Computed values

Pr₂Zn₄AsSe₃S₂(11-23) slab (#160)
functional: GGA-PBEsol
surface energy: 0.67 J/m2

CdIn₂SiP₄(110) slab (#121)
functional: r²SCAN
surface energy: 0.77 J/m2

Sc4GaGe3O4 (P-4m2), (203) surface
functional: r²SCAN
surface energy: 1.00 J/m2

KTaSe₃(11-20) slab (#194)
functional: r²SCAN+rVV10
surface energy: 0.27 J/m2

Cs2AlRe(CN)6 (Fm-3m), (210) surface
functional: r²SCAN+rVV10
surface energy: 0.87 J/m2

CsSnSb (Pnma), (001) surface
functional: r²SCAN
surface energy: 0.13 J/m2

Pt5Al2O4 (R-3m), (01-18) surface
functional: r²SCAN
surface energy: 1.64 J/m2

GaHf₂NbO₈(114) slab (#121)
functional: GGA-PBEsol
surface energy: 1.34 J/m2